DFT results

Calculations on the (11-20) surface of In2AsSb (space group P3m1) (8.9 Å film) with DFT (r2SCAN) yield a mean distance to the nearest neighbour of 2.673 Å, a distance between the film's outermost nuclei of 7.609 Å and a shortest distance between two atoms of 2.601 Å.
With DFT (LDA), we obtain for the WN(10-10) surface (space group P63mc, No. 186) (slab thickness = 5.0 Å) (remark: doubtful) a mean distance to the nearest neighbour of 1.882 Å and a shortest distance between two atoms of 1.882 Å.
Calculations on the TaSiC2(11-20) surface (space group R3m, No. 160) (slab thickness = 4.8 Å) with DFT-PBEsol yield a mean distance to the nearest neighbour of 1.890 Å, a distance between the film's outermost nuclei of 3.372 Å and a shortest distance between two atoms of 1.815 Å.
Calculations on a sheet of AsNbS4 (space group Cm, No. 8) (thickness 1 layer) with PBE+D3(BJ) yield a mean distance to the nearest neighbour of 2.395 Å, a height between the outermost atoms of 3.282 Å, a lattice constant a of 3.390 Å and a lattice constant b of 6.058 Å.
Calculations on the YNbN2S(11-20) surface (space group P-6m2, No. 187) (slab thickness = 7.3 Å) with DFT-PBEsol yield a mean distance to the nearest neighbour of 2.119 Å, a distance between the film's outermost nuclei of 8.091 Å and a shortest distance between two atoms of 1.840 Å.
Calculations on the AgBiS(010) surface (space group Pnma, No. 62) (slab thickness = 4.4 Å) with DFT-PBE yield a mean distance to the nearest neighbour of 2.460 Å, a distance between the film's outermost nuclei of 3.210 Å and a shortest distance between two atoms of 2.373 Å.
Calculations on the WMoN(110) surface (space group Imma, No. 74) (slab thickness = 7.4 Å) with DFT-PBEsol yield a mean distance to the nearest neighbour of 2.018 Å, a distance between the film's outermost nuclei of 6.368 Å and a shortest distance between two atoms of 1.897 Å.
With DFT (r2SCAN), we obtain for the Heusler NbNi2Al(110) surface (slab thickness = 4.2 Å) a mean distance to the nearest neighbour of 2.418 Å, a distance between the film's outermost nuclei of 2.108 Å and a shortest distance between two atoms of 2.412 Å.
With DFT-PBE, we obtain for the Ag(111) surface (slab thickness = 7.2 Å) a mean distance to the nearest neighbour of 2.910 Å, a distance between the film's outermost nuclei of 4.734 Å and a shortest distance between two atoms of 2.910 Å.
With DFT-PBE, we obtain for the (001) surface of ZrTiO4 (space group P2/c) (5.2 Å film) a mean distance to the nearest neighbour of 1.902 Å, a distance between the film's outermost nuclei of 3.653 Å and a shortest distance between two atoms of 1.777 Å.
With DFT-PBE, we obtain for the Al2CS(11-20) surface (space group R3m, No. 160) (slab thickness = 5.2 Å) a mean distance to the nearest neighbour of 2.005 Å, a distance between the film's outermost nuclei of 3.820 Å and a shortest distance between two atoms of 1.857 Å.
With DFT-PBE, we obtain for the Zr2CN(11-20) surface (space group R-3m, No. 166) (slab thickness = 6.6 Å) a mean distance to the nearest neighbour of 2.157 Å, a distance between the film's outermost nuclei of 4.827 Å and a shortest distance between two atoms of 2.142 Å.
With DFT-PBEsol, we obtain for the (10-10) surface of wurtzite MgTe (space group P63mc) (7.9 Å film) a mean distance to the nearest neighbour of 2.720 Å, a distance between the film's outermost nuclei of 5.852 Å and a shortest distance between two atoms of 2.678 Å.
Calculations on a (110) film of NiPt (around 8 Å thick, {100} surface in the parent cubic setting, substitutional Au on the outermost Pt sites) with DFT-PBEsol yield a mean distance to the nearest neighbour of 2.550 Å, a height between the outermost atoms of 5.932 Å and a distance from a replaced site to the nearest atom of the rest of the film of 2.618 Å.
Calculations on a (110) film of ZrSnS4 (around 8 Å thick, {100} surface in the parent cubic setting, substitutional Te on the outermost S sites) with DFT-PBEsol yield a mean distance to the nearest neighbour of 2.479 Å, a height between the outermost atoms of 6.494 Å and a distance from a replaced site to the nearest atom of the rest of the film of 2.699 Å.
Calculations on the zincblende BP(110) surface (space group F-43m, No. 216) (slab thickness = 6.4 Å) with DFT-PBE yield a mean distance to the nearest neighbour of 1.916 Å, a distance between the film's outermost nuclei of 5.096 Å and a shortest distance between two atoms of 1.893 Å.